First-principles data

[PBE+U] tetragonal In₃MnF₆ (space group P4/mnc): magnetic moment = 0.4 Bohr magnetons per atom
[DFT (PBE)] tetragonal NiCu (space group P4/nmm) (remark: doubtful): magnetic moment = 0.2 Bohr magnetons per atom
[DFT (PBE)] Ti3Ag5 (space group P4/mmm), on the lattice of Ti3Pd5: magnetic moment = 0.2 Bohr magnetons per atom
[LDA (VWN)] rhombohedral Mn₂OS (space group R3̄m), spins ferromagnetic: magnetic moment = 2.0 Bohr magnetons per atom
[DFT (PBEsol)] Co2NiCu2Al5 (space group P4mm), -1.5% biaxial strain in the (001) plane: magnetic moment = 0.0 Bohr magnetons per atom
[DFT (PBEsol)] monoclinic Li₂CoTiO₄ (space group P2/m): magnetic moment = 0.1 Bohr magnetons per atom
[DFT (PBEsol)] Fe2CoPd (space group Amm2): magnetic moment = 1.9 Bohr magnetons per atom
[DFT (PBE)] trigonal Fe₅Co (space group P3̄m1), -0.8% biaxial strain in the (0001) plane: magnetic moment = 1.5 Bohr magnetons per atom
[DFT-LDA] monoclinic VPtTe₄ (space group C2/m), -2.25% uniaxial strain along [001]: magnetic moment = 0.2 Bohr magnetons per atom
[DFT (PBEsol)] Sr2CdFeO4 (space group I4/mmm), -2.4% biaxial strain in the (100) plane, other dimensions held: magnetic moment = 0.4 Bohr magnetons per atom
[DFT-LDA] orthorhombic Mn₂FeCo (space group Immm), +2.4% biaxial strain in the (001) plane: magnetic moment = 1.6 Bohr magnetons per atom
[SCAN] tetragonal CsFe₂SiAs (space group I4mm), spins alternating (100) planes: magnetic moment = 0.0 Bohr magnetons per atom
[rSCAN] rhombohedral CrFe₃O₆ (space group R3): magnetic moment = 0.2 Bohr magnetons per atom
[PBE+U] orthorhombic Eu₂In₂O₅ (space group Pbam): magnetic moment = 1.5 Bohr magnetons per atom
[DFT (PBE)] cubic Co (space group Im3̄m): magnetic moment = 1.7 Bohr magnetons per atom; vs experimental value: saturation moment per atom = 1.41 μB (bcc)
[DFT (PBEsol)] La2RuAlO6 (space group I4/m), +1% biaxial strain in the (001) plane: magnetic moment = 0.1 Bohr magnetons per atom
[PBE+U] monoclinic V₂CrO₃F₃ (space group P2₁): magnetic moment = 0.8 Bohr magnetons per atom
[DFT (r2SCAN)] triclinic Li₃FeB₃O₇ (space group P1̄): magnetic moment = 0.0 Bohr magnetons per atom
[DFT (r2SCAN)] monoclinic Pd₂V₄O₉F₂ (space group C2/m): magnetic moment = 0.2 Bohr magnetons per atom
[LAK] tetragonal Ni₂SeO (space group P4/mmm), at 7.5 GPa: magnetic moment = 0.9 Bohr magnetons per atom
[RPBE] tetragonal CdCoO₂ (space group P4/mmm) (remark: not the ground state): magnetic moment = 0.7 Bohr magnetons per atom
[DFT (PBE)] tetragonal Fe₃Co₂Mn (space group P4/mmm), -3% biaxial strain in the (001) plane: magnetic moment = 2.0 Bohr magnetons per atom
[DFT (r2SCAN)] rhombohedral CoNi₃ (space group R3̄m): magnetic moment = 1.0 Bohr magnetons per atom; vs experimental value: CoNi3 (Fm-3m): saturation moment per atom = 0.9 μB (extrapolated to 0 K and infinite field, magnetic induction)
[DFT (PBEsol)] westerveldite (FeAs), +1.6% biaxial strain in the (001) plane: magnetic moment = 0.0 Bohr magnetons per atom